Task: estimate the r2SCAN+rVV10 result for Pt on W's site in 2H-WSe2 (P63/mmc) (remark: this charge state isn't settled).
Answer: net atomic charge of Pt from Bader analysis, defect charge state 0 -0.07 e

Task: estimate the r2SCAN result for the Σ5 (001) twist grain boundary in bcc W (remark: this method missed its lab check).
Answer: γ<sub>GB</sub> 3.017 J m⁻² and V<sub>exc</sub> per unit area 0.27 Å